Calculated properties

When orthorhombic Ca1 O5 Ti2 (Pmmn) is calculated with evGW@r2SCAN, the computed band gap is 6.59 eV.